crystal & space group & case & theory & remark & result \\
\hline
orthorhombic Ni6Sn2BiSb (nickel tin bismuth antimonide) & Pmm2, orthorhombic & - & PBEsol & - & mass per unit volume 9.861 g/cm3; nearest-neighbor distance averaged over all atoms 2.481 Å; unit-cell parameter a 4.184 Å; b-axis lattice constant 5.123 Å; unit-cell edge length c 7.229 Å; mean nearest-neighbour (NN) distance of tin for a coordination number of 8 2.684 Å \\
cubic Al3GaAs4 (aluminum gallium arsenide) & P-43m, cubic & - & PBEsol+D3(BJ) & - & maximum zone-centre vibrational frequency of the computational cell 385.1 cm-1; formation energy referenced to the F-43m phases of GaAs and AlAs 2.702 meV atom⁻¹ \\
W2MoReS8 & Pm & sheet, 2 layers & rev-vdW-DF2 & - & work function φ 4.07 eV \\
hexagonal Ge3Si3N8 & P-6, hexagonal & neutral Si-on-N antisite (next to 2 Ge and 1 Si), pure-element reservoirs, 28-atom supercell & r2SCAN & - & defect formation enthalpy ΔHf 6.45 eV \\
orthorhombic Ni2Si (nickel silicide) & Pnma, orthorhombic & (100) surface, 7.5 Å thick film & PBE & - & N(E) within ~0.2 eV of EF 0.646 states/eV per atom \\
monoclinic Rb2Cd8AsP5 & P2/m, monoclinic & - & SevenNet-l3i5 (machine-learned potential) & - & bulk elastic modulus 30 GPa \\
monoclinic Sn2PbSi2Ge5 & C2, monoclinic & - & r2SCAN & doubtful: it includes the strain energy of another functional's geometry & E_form 0.09 eV/atom \\
rhombohedral GaS (gallium sulfide) & R-3m, rhombohedral & freestanding sheet, 1 ML & SevenNet-l3i5+D3(BJ) (machine-learned potential) & - & cleavage energy 0.30 J m⁻² \\
TiN (titanium nitride) & - & (001) surface, 14.7 Å thick film & PBEsol & - & N(E) within ~0.2 eV of EF 0.445 states/eV per atom \\
tetragonal Cd2SO & P-4m2, tetragonal & - & SevenNet-l3i5 (machine-learned potential) & doubtful: the cell and its end members may not have kept one structure & formation energy referenced to the F-43m phases of CdO and CdS 54.84 meV atom⁻¹ \\
trigonal Ag8O3F & P-3m1, trigonal & - & PBEsol & - & mean atomic volume 13.8 A^3/atom \\
CuPt-ordered InGaP2(11-20) & R3m, rhombohedral & 7.9 Å thick film & LDA & - & conduction band minimum below the vacuum level 4.32 eV \\